According to PET-OMAD-S (machine-learned potential), YSc2GaN4 in Pmm2 has an average volume per atom of 14.2 Å³ per atom.

According to PBEsol+D3, AlB<sub>2</sub>P<sub>2</sub>As in Imm2, #44 (pressure: 5 GPa) (remark: doubtful: the gap is so narrow that the bands may be crossed or inverted) has a calculated min. direct gap of 0.230 eV.

According to SCAN, the Ta-Ti-W compound TaTi<sub>2</sub>W<sub>3</sub> in P4/mmm, #123 has an electronic density of states near the Fermi level (within about 0.2 eV) of 1.288 states/eV per atom.

At the HISS level, yttrium scandium indium nitride (YScIn<sub>2</sub>N<sub>4</sub>) in P4mm, #99 shows a second-order elastic constant C<sub>13</sub> of 143.4 GPa, a second-order elastic constant C<sub>33</sub> of 346.2 GPa, a second-order elastic constant C<sub>44</sub> of 152.3 GPa, a Poisson's ratio (Hill) of 0.236, a longitudinal wave velocity of the polycrystalline aggregate of 7.323 km s⁻¹ and a transverse acoustic velocity v<sub>T</sub> in polycrystalline form of 4.304 km s⁻¹.